First-principles data

According to HSE06, A-type Dy2O3 (remark: 4f levels left out) has a calculated Eg^dir of 6.03 eV and a bandgap calculated with spin–orbit coupling (SOC) of 5.75 eV. Experimentally, Dy2O3 (Ia-3) has a band gap of 4.9 eV.
At the HSE06 level, Ca2MnTiO6 (P21/c, #14) shows a calculated Eg^dir of 3.20 eV.
At the HSE06 level, Gd3InO6 (R-3, #148) shows a calculated Eg^dir of 5.26 eV.
According to HSE06, CaBr4 (P-1, #2) has a calculated Eg^dir of 3.02 eV.
According to HSE06, Hg2Cd2ZnSe5 (C2, #5) has a calculated Eg^dir of 0.93 eV.
At the HSE06 level, perovskite NaSbO3 shows a calculated Eg^dir of 3.02 eV. In experiments on NaSbO3 (ilmenite, R-3), the band gap is 3.6 eV.
According to HSE06, chalcopyrite CdSiAs2 (I-42d, #122) has a calculated Eg^dir of 1.43 eV. When it is measured, the band gap is 1.6 eV (chalcopyrite, 298 K).
According to HSE06, ordered ZnSe0.5S0.5 (I-42d, #122) has a calculated Eg^dir of 2.75 eV, a bandgap calculated with spin–orbit coupling (SOC) of 2.67 eV, a volumetric mass density of 4.67 g/cc and an energy above the convex hull of competing phases of 7 meV/atom.
At the r2SCAN+rVV10 level, AgMg2GaS4 (I-42m, #121) shows a calculated Eg^dir of 2.72 eV.
According to HSE06, In2Ti2O7 (Fd-3m, #227) has a calculated Eg^dir of 2.28 eV, a volumetric mass density of 5.96 g/cc and an energy above the convex hull of competing phases of 126 meV/atom.
At the HSE06 level, Cu2MnSiS4 (I-4, #82) shows a calculated Eg^dir of 2.81 eV.
At the HSE06 level, InP3O9 (Cc, #9) shows a calculated Eg^dir of 6.64 eV, a volumetric mass density of 3.30 g/cc and an energy above the convex hull of competing phases of -77 meV/atom. Experiment gives it a density of 3.44 g/cm³ (monoclinic, calculated from lattice parameters).
At the HSE06 level, Cu2CdSiSe2S2 (C2, #5) shows a calculated Eg^dir of 1.87 eV.
According to HSE06, Cu2CdO4 (I41/a) has a calculated Eg^dir of 1.76 eV.
At the HSE06 level, KAg2AsO4 (I-42m, #121) shows a calculated Eg^dir of 2.78 eV.
According to HSE06, Au2InGaO4 (P-3m1, #164) has a calculated Eg^dir of 2.75 eV, a volumetric mass density of 9.98 g/cc and an energy above the convex hull of competing phases of 82 meV/atom.
According to HSE06, KBaLaWO6 (F-43m) has a calculated Eg^dir of 3.98 eV.
At the HSE06 level, AgMg2InS4 (Cm, #8) shows a calculated Eg^dir of 1.75 eV.
At the HSE06 level, CaO (P63/mmc) shows a calculated Eg^dir of 4.61 eV. Experimentally, CaO (NaCl type, Fm-3m) has a smallest direct gap of 6.88 eV (single crystal, 2 K, direct gap at X point).
According to HSE06, ZnIn2SnP4 (I-42m, #121) has a calculated Eg^dir of 1.46 eV.
At the HSE06 level, NaSmSe2 (R-3m, #166) (remark: 4f levels left out) shows a calculated Eg^dir of 3.47 eV.
At the r2SCANh level, Li2ZnGeO4 (Pmn21) shows a calculated Eg^dir of 4.79 eV, a bandgap calculated with spin–orbit coupling (SOC) of 4.79 eV, a volumetric mass density of 4.22 g/cc and an energy above the convex hull of competing phases of -35 meV/atom.
According to HSE06, La2(CN2)3 (C2/m, #12) has a calculated Eg^dir of 3.85 eV, a volumetric mass density of 4.01 g/cc and an energy above the convex hull of competing phases of -297 meV/atom.
According to HSE06+D3, CdInSbSe (R3m) has a calculated Eg^dir of 0.52 eV, a volumetric mass density of 5.79 g/cc and an energy above the convex hull of competing phases of 37 meV/atom.